Calculated properties

hydroxylated (101) face of α-cristobalite SiO2 with 4.9 OH nm⁻² present as single silanols, band of the O-H stretch of weakly hydrogen-bonded OH bonded to Si (one mode per cell) at the reacting site before the step Hf-O-H* + SiMe3(NMe2) → Hf-O-SiMe3* + HNMe2 (earlier: HfCl4 binds at O-H and loses Cl as HCl, then H2O replaces the grafted group's Cl with OH, releasing HCl (three times)), 1.6 nm² per periodic cell by rev-vdW-DF2 (remark: such values missed their lab check in r2SCAN+rVV10) -> harmonic wavenumber 3530 cm⁻¹
a-Si:H with 10 at.% H (H12Si108 model), reaction Si-H + H2S → Si-SH + H2 of one molecule with one Si-H bond, at one typical 1.49 Å bond, attacked Si bonded to 2 H and 2 Si, leaving H bonded to 1 Si by r2SCAN+rVV10 (remark: barely checked against measurements; a learned potential made the glass; probably about 0.2 eV too low, to judge by coupled cluster on molecules) -> ΔE‡ relative to the molecule's lowest minimum beside the bond 1.44 eV
am-Ga2O3, Ga atom (bonded to 4 O; 3.58 Å from the defect) at an O vacancy holding one H (charge -1; as H on metal; the missing O was bonded to 3 Ga; nearest metals Ga at 1.7 Å, Ga at 1.7 Å, Ga at 2.0 Å, Ga at 3.3 Å and Ga at 3.3 Å) by LAK on r2SCAN geometries (remark: such values missed their lab check; a learned potential made the glass; metals trap two of the electrons; the sign means little, as η is near 1) -> ⁷¹Ga C_Q 10.4 MHz
freestanding WSe2 monolayer with adsorbed AsH3, non-dissociative adsorption, θ = 0.66 nm⁻² by r2SCAN+rVV10 -> Bader charge on the adsorbate (net, positive for electron loss) 0.00 e, vacuum level shift upon adsorption -0.04 eV
amorphous HfO2 with 6.7 OH per nm², surface O atom (bonded to H and Hf, and to Ta of the adsorbate; donating an H bond to O; 1.5 Å below the adsorbate-free surface's top heavy atom) beside intact adsorbed TaF5, coverage 0.84 per nm² by r2SCAN ΔSCF on r2SCAN+rVV10 geometries (remark: its lab check passed, but had no case like this; one small patch, and a learned potential made the glass) -> BE(O 1s) relative to E_vac of the surface prior to adsorption (single-line experimental calibration) 536.26 eV, ΔBE(O 1s) vs. the substrate peak 1.91 eV, O 1s core-level shift excluding final-state screening, relative to the same line of the substrate 1.08 eV, O 1s core-level shift from the substrate line (final-state part only) 0.83 eV
cluster of 3 tantalum atoms on a bare (10-10)-oriented wurtzite ZnO substrate, lowest-energy motif found, surface reactions not excluded by rev-vdW-DF2 (remark: the same calculation in r2SCAN+rVV10 missed its lab check; may include a change of the surface itself; an atom lies within the surface; it reacts with the surface, and a lower structure may well be missing) -> Eb = [n E_adatom/slab − E_cluster/slab − (n − 1) E_slab]/n 0.02 eV, E/atom above the bulk metal -1.02 eV
H out-diffusion at Al-terminated Al3Ti(110), θ_H = 10.0 nm⁻² (7 atoms/cell), least-bound atom, IS: lowest minimum at depth 2.15–5 Å, FS: lowest subsurface minimum at depth ≤ 2.15 Å, rest of the adlayer still adsorbed by BEEF-vdW on rescaled rev-vdW-DF2 geometries (remark: not checked against measurements) -> overall energy barrier without zero-point correction 0.94 eV
a-Al2O3 with OH (reconstructed) + 5.4 HF nm⁻², recoil ejection of H2O from the surface, H2O given 1.136 eV along the outward surface normal as one unit, without covalent bonds to the substrate, O 0.96 Å beneath the top atom, 1.11 nm² cell, T = 0 K, one MD run by r2SCAN molecular dynamics (remark: may be off, as the trajectory didn't conserve energy well; a learned potential made the glass) -> net restoring force F acting on the recoiling H2O at 16.3 fs 0.60 eV/Å, net restoring force F acting on the recoiling H2O at 32.8 fs 0.33 eV/Å, net restoring force F acting on the recoiling H2O at 52.3 fs 0.21 eV/Å, net restoring force F acting on the recoiling H2O at 74.8 fs 0.20 eV/Å, net restoring force F acting on the recoiling H2O at 98.8 fs 0.14 eV/Å, net restoring force F acting on the recoiling H2O at 125.8 fs 0.15 eV/Å
V_Ga near the interface of SiO2 on polar GaN surfaces, 6.0 Å inside GaN from its Ga-polar (0001) interface with SiO2 (interface 1), bonded to 4 N by HISS (remark: one site in one model; the defect moves or rebonds away from this site; the same calculation in HSE06 missed its lab check) -> defect effective U parameter centered on charge state +1 -0.47 eV, defect effective U parameter centered on charge state 0 0.69 eV
gas-phase ligand exchange between Pt(acac)2 and SiCl4 yielding Pt(acac)Cl and SiCl3OC(CH3)(CHC(CH3)(O)), acac: acetylacetonate by ωB97X-D3(BJ) -> new Pt–Cl bond length in the first product 2.22 Å, MBO of the newly formed Pt–Cl bond in product 1 0.96, q_Pt (Hirshfeld, product 1) 0.23 e, distance between the newly bonded Si and O atoms in the second product 1.72 Å, MBO(Si–O) for the new bond in the second product 1.65, charge on the silicon centre in the second product by Hirshfeld partitioning 0.38 e
Ru atom inserted into amorphous ZrSiO4, charge: 0, configurational average over supercells by r2SCAN meta-GGA (remark: a learned potential made the glass) -> Bader charge of ruthenium (Ru) at the beginning of the diffusion hop 0.40 e, N↑ − N↓ in the initial state of migration 0.0 μ_B, minimum Ru–neighbour separation at the beginning of the migration path 2.08 Å, network deformation energy of the glass in the initial configuration of the diffusion hop 1.63 eV
elementary step HCHO* → HCO* + H* on the N-terminated (10-11) surface of ε-phase TaN by RPBE//rev-vdW-DF2 -> activation energy from the adsorbed reactant 0.71 eV, energy of the activated complex relative to the reactant in the gas phase -1.68 eV
amorphous multicomponent oxide with In, Ga and Zn cations in a mole ratio of 3:2:1, In atom (bonded to 4 O; to 5 O without the defect; 2.33 Å from the defect) at an O vacancy holding two H (charge +2; as one H on metal and a hydroxyl; the missing O was bonded to 1 In, 1 Ga and 1 Zn; nearest metals Zn at 1.9 Å, Ga at 1.9 Å, In at 2.3 Å, Ga at 3.3 Å and In at 3.7 Å) by LAK on r2SCAN geometries (remark: such values missed their lab check, which had only other elements; a learned potential made the glass) -> nuclear quadrupole interaction constant C_Q(¹¹⁵In) -207 MHz
GaN, complex of a Fe substitutional on Ga and a Ge substitutional on Ga, energetically preferred configuration in each charge state by r2SCAN meta-GGA (remark: not checked against measurements) -> lowest eigenvalue of the elastic dipole tensor in charge state +1, with the Fermi level at the VBM (positive for lattice expansion) -1.5 eV, intermediate principal value of the force dipole tensor (elastic dipole, positive for dilation of the crystal) in the +1 charge state, EF at the valence band top 1.4 eV, highest principal component of the elastic dipole tensor, P_max (charge state +1, Fermi level at the valence band maximum, positive for expansion of the host) 1.6 eV
NH2NH on Cl-precovered Mo(321) (7.2 Cl/nm²), slab cell with a surface area of 1.11 nm² by rev-vdW-DF2 -> Bader charge on the adsorbate (net) -0.40 e, ΔWF on adsorption -0.50 eV, maximum harmonic vibrational wavenumber of the adsorbate 3326 cm⁻¹
am-In2O3, In atom (bonded to 6 O; 3.09 Å from the defect) at interstitial H (charge -1; as a hydroxyl; nearest metals In at 2.3 Å, In at 2.7 Å, In at 2.7 Å, In at 2.8 Å and In at 3.1 Å) by r2SCAN meta-GGA (remark: not checked against measurements; a learned potential made the glass; it may ionize in a larger cell; metals trap two of the electrons, and in HSE06 such forms are almost never as stable as charge +1; includes a lasting rearrangement of the glass; without the cell's charged background, about 0.2 eV higher per unit of positive charge; with the core hole its sign may differ) -> initial-state ΔBE(In 1s) vs. the In mean in the defect-free film 0.04 eV, initial-state In 1s core-level shift (CLS) from the same atom's binding energy in the pristine structure -0.08 eV
gaseous TaCl4(OEt), name: tetrachloro(ethoxo)tantalum by binary-encounter-Bethe (BEB) theory on G0W0 levels//ωB97X-D3(BJ) (remark: not checked against measurements) -> σ_max (total electron-impact ionization) 25.3 Å², electron energy at the peak of the ionisation cross section 72 eV
MgO, complex of a Ga substitutional on Mg and a Li substitutional on Mg, charge -1, spin 1/2, about C2v symmetry, nucleus: O with 1 Ga at 2.03 Å, 4 Mg at 2.07 to 2.10 Å and 1 Li at 2.21 Å, 2.03 Å from the atom with the most spin, mean of 2 alike by r2SCAN on HSE06 geometries (remark: this charge is never the stable one; in a test radical the isotropic part was over 25% off the all-electron value) -> ¹⁷O Fermi contact term -105 MHz, anisotropic part b of the ¹⁷O hyperfine interaction (A∥ = a_iso + 2b) -9.72 MHz
GeS2 in non-crystalline form, one Xe atom, most stable site in a single supercell, center 3.11 Å from the nearest unperturbed host atom, shortest guest–host distance d(Xe–Ge) = 3.43 Å by r2SCAN+rVV10 (remark: not checked against measurements; a learned potential made the glass) -> gas insertion energy E_ins (w.r.t. the free gas, negative for binding) -0.13 eV, zero-point energy correction to the solution energy 0.01 eV
4H-SiC (P63mc), Ge on Si's site next to vanadium (V, which isn't a vacancy) on Si's site, 4H polytype, charge 0, spin 1/2, on the hexagonal site of Si and the quasi-cubic site of Si, about Cs symmetry, nucleus: Si with 4 C at 1.86 to 1.89 Å, 3.13 Å from the atom with the most spin, mean of 2 alike by PBEsol on HSE06 geometries (remark: the isotropic part lacks core polarization) -> isotropic ²⁹Si hyperfine parameter A_iso -33.3 MHz, ²⁹Si dipolar hyperfine coupling T (A∥ = a_iso + 2T) -1.89 MHz
cleavage of the Al–As bond by HF in water for the Al(OH)2(H2O)-AsH2 cluster model of AlAs, with 3 extra explicit water molecules and 1 M etchant, route where the new group first attaches to the metal by r2SCAN-D4/SMD//B3LYP-D4 (remark: this method missed its lab check; the metal has fewer neighbors than in many solids, so may react far more easily than its film; the metal may hold too few waters; ωB97M-V's barriers on metals are below measured ones) -> Gibbs free energy barrier at 25 °C (largest rise from the reactants or any preceding minimum) 40.1 kJ/mol, log10 of the Eyring rate constant per bond (s⁻¹) at 25 °C and 1 M etchant 5.8
A-La2O3, complex of a Hf substitutional on La and an Y substitutional on La, charge 0, spin 1/2, about C1 symmetry, nucleus: La with 7 O at 2.34 to 2.75 Å, 3.85 Å from the atom with the most spin by HSE06 hybrid DFT (remark: the isotropic part lacks core polarization) -> ¹³⁹La isotropic hyperfine coupling constant 20.7 MHz, lanthanum-139 axial hyperfine parameter b (with A∥ = a + 2b) -0.42 MHz
Si, complex of a Te substitutional and an O interstitial, N↑ − N↓ equivalent to 0 μB at q = +2 and 1 μB at q = +1 by HSE06 hybrid DFT (remark: such values missed their lab check) -> photoluminescence linewidth at 0 K for recombination of a conduction-band electron with the defect in charge state +2 0.06 eV, full width at half maximum of the emission band at 0 K for hole capture at charge +1 0.07 eV
in-plane diffusion of Cu in the Σ = 7 (321)[-111] symmetric tilt grain boundary of Rh (fcc) by DFT (PBEsol) (remark: the same calculation in r2SCAN missed its lab check) -> ΔE_seg (reference: most stable solute site in bulk Rh, negative = segregation favored) -0.26 eV